Simulation summary

We ran vdW-DF-cx on HfH2SeS (C2/m) and found that its V/N is 20.5 A^3/atom.
We ran WC on ordered Sc0.5Al0.5N (P4/mmm) (+3.6% (001) biaxial strain) and found that its calculated E_g is 0.63 eV.
When Na2MgSiS4 (I-42m) is calculated with r²SCAN, the V/N is 20.2 A^3/atom.
When BaMgAl (I4/mmm) (+1% uniaxial strain along [110]) is calculated with GGA-PBEsol, the softest optical mode frequency at q = 0 (negative if unstable) is 67.24 cm⁻¹.
We ran HSE on ordered Rb0.5Cs0.5ZnP (P-3m1) and found that its calculated E_g is 1.33 eV.
When Sr3SSe2 (P-3m1) is calculated with GLLB-SC, the electron effective mass m* is 0.43 m0.
We ran GGA-PBEsol on W2IrRh (I4/mmm) and found that its softest optical mode frequency at q = 0 (negative if unstable) is 131.0 cm⁻¹, its basal-plane ρ_e-ph at 300 K is 7.310 uOhm cm, its c-axis ρ_e-ph at 300 K is 8.037 uOhm cm, its electron-phonon coupling constant λ is 0.353 and its electronic mean free path ℓ at 300 K is 12.42 nm.
When HfGe (Cmcm) is calculated with HSE (remark: doubtful: it includes the strain energy of another functional's geometry), the E_form is -0.70 eV per atom.
We ran PBEsol+U on HgPbS2 (Cm) (remark: doubtful) and found that its electron effective mass m* is 0.30 m0.
When BaSrCa2Sb2O (I4mm) (-2.4% biaxial strain in the (001) plane) is calculated with HSE, the a-axis length is 4.721 Å, the c-axis lattice parameter is 17.82 Å, the crystallographic density D_x is 4.721 g/cm^3, the avg. NN distance r_NN is 2.801 Å, the shortest Ca nearest-neighbour distance is 2.368 Å and the longest Ca bond length in the first coordination shell is 2.368 Å.
When Cd5SnS4Te2 (P3m1) (with the lattice vectors of Cd5ZnS4Te2) is calculated with GGA-PBEsol (remark: without LO-TO splitting), the highest phonon wavenumber at q = 0 (without LO–TO splitting) is 310 cm⁻¹.
We ran MACE-MPA-0 (machine-learned potential) on PtCo2Al (I-4m2) and found that its elastic modulus C44 is 90.13 GPa, its VRH Poisson's ratio is 0.340, its longitudinal wave speed c_L in a polycrystal is 5.143 km s⁻¹, its transverse wave speed c_T in a polycrystalline solid is 2.531 km s⁻¹ and its Debye temperature derived from elastic moduli is 361.9 K.
When Rh2AgIn (P4/mmm) is calculated with HSE03, the softest optical mode frequency at q = 0 (negative if unstable) is 136.6 cm⁻¹.
When MoPt2-type VNi2 is calculated with HSE12, the calculated E_g is 0.00 eV.
We ran r²SCAN on CaLaZnNbO6 (P1) (remark: without LO-TO splitting) and found that its highest phonon wavenumber at q = 0 (without LO–TO splitting) is 768 cm⁻¹.
When B2 rhodium aluminide (Pm-3m) (-2% uniaxial deformation along [110]) is calculated with r²SCAN, the crystallographic density D_x is 8.236 g/cm^3, the avg. NN distance r_NN is 2.552 Å, the shortest Rh nearest-neighbour distance is 2.552 Å, the longest Rh bond length in the first coordination shell is 2.592 Å and the mean strain normal to the load axis is 0.598 %. Experiment gives unstrained RhAl (Pm-3m) a density of 8.1 g/cm³ (X-ray).
We ran rMS-RPBEl on CdTaN2 (P4/mmm) and found that its electronic density of states near the Fermi level (within about 0.2 eV) is 0.251 states/eV per atom and its average Fermi velocity is 6.861 10⁵ m/s.
We ran r²SCAN on Cs2MgI3Cl (Immm) and found that its electron effective mass m* is 0.44 m0.
When Ca6Mg2Cu3Ag (I4mm) is calculated with AM05, the electronic density of states near the Fermi level (within about 0.4 eV) is 0.730 states/eV per atom.
We ran r²SCAN+rVV10+SOC on CaPdAg (Imma) and found that its E_form is -0.49 eV per atom.
We ran LDA on 4Hb-tantalum disulphide (P63/mmc) (-0.75% (11-20) biaxial strain) and found that its electronic density of states near the Fermi level (within about 0.4 eV) is 0.525 states/eV per atom.
We ran GGA-PBEsol on aluminium monoxycarbide (Al2CO) (R-3m) (pressure: 3 GPa) and found that its softest optical mode frequency at q = 0 (negative if unstable) is 147.3 cm⁻¹, its κ_l,avg (300 K) is 18.09 W/(m·K), its lattice thermal conductivity perpendicular to the c axis at 300 K is 18.98 W/(m·K) and its directionally averaged lattice thermal conductivity at 300 K without isotope scattering is 18.11 W/(m·K).
When C2F6O3 (P-1) (pressure: 3 GPa) is calculated with HSE06+D3(BJ), the calculated E_g is 7.82 eV.
When cadmium carbodiimide (CdCN2) (I-4m2) is calculated with GGA-PBEsol, the calculated E_g is 2.13 eV.